Crystal  Functional  C-H bond length in the transition state (breaking bond) [Å]  Imaginary frequency of the transition state (magnitude, rigid slab) [1/cm]  Q$_{ads}$^TS (Bader, net) [e]  ZPE difference between transition state and initial state [eV]
C–H bond scission of adsorbed CH to C* and H* on Ru(10-15)  rev-vdW-DF2  1.57  895  -0.71  -0.13